| Crystal | Symmetry | System | Theory | Remark | Result |
|---|---|---|---|---|---|
| B10F12 | I4_1/a, #88 | - | hybrid DFT (HSE06) | - | theoretical direct band gap 4.50 eV |
| Sr4Zn3GaH4 | Pm, #6 | - | DFT (r2SCAN) | - | magnetic moment 0.00 μB/atom |
| Li3OBr | P63/mmc | - | DFT (r2SCAN) | - | magnetic moment 0.00 μB/atom |
| Y2Fe3Al | R-3m, #166 | - | DFT (r2SCAN) | - | density 5.89 g/cm3; energy relative to competing phases 55 meV atom⁻¹; E_coh per atom 4.42 eV atom⁻¹; D(EF) 0.69 per eV per atom |
| ZnGaAsS | R3m, #160 | - | r2SCAN+rVV10 | - | magnetic moment 0.00 μB/atom |
| LiVOF3 | P2_1, #4 | - | r2SCAN+U | the magnetic order is undecided | magnetic moment 0.17 μB/atom |
| Cu4SnP10 | R3m, #160 | - | hybrid DFT (HSE06) | - | K_HSE06 61 GPa; modulus of rigidity from HSE06 55 GPa; Young's modulus E from the HSE06 hybrid functional 126 GPa |
| tetragonal Nb5Ge3(101) surface | - | - | DFT (r2SCAN) | - | workfunction 4.02 eV |
| NiRh4Si2 | R-3m | (0001) surface | DFT (r2SCAN) | - | surface energy γ 1.93 J/m2 |
| thortveitite-type magnesium diarsenate | - | - | AFQMC on cohesion (against r2SCAN) | - | AFQMC correction to the cohesive energy 0.02 eV atom⁻¹ |
| LuTaC2 | R-3m, #166 | - | DFT (r2SCAN) | - | density 12.68 g/cm3; energy relative to competing phases -97 meV atom⁻¹; E_coh per atom 7.63 eV atom⁻¹; D(EF) 0.13 per eV per atom |
| Ag6SbF12 | R-3, #148 | - | DFT (r2SCAN) | the magnetic order is undecided | largest atom-resolved magnetic moment 0.11 μB; magnetization 0.04 T; abs((N_↑ − N_↓)/(N_↑ + N_↓)) at EF 92 % |